DFT results

nickeline (nickel arsenide) (No. 194), (11-20) surface plane, 5.5 Å slab by PBE → nearest-neighbor distance averaged over all atoms 2.356 Å, z_max − z_min of the slab's atomic positions 3.688 Å, shortest interatomic distance d_min 2.320 Å